With r2SCAN, we obtain for Bi2Mg3O6 (C2/m) a ΔH_f of -2.04 eV/atom.
Calculations on AlY3 (Pm-3m) with r2SCAN yield a ΔH_f of -0.19 eV/atom.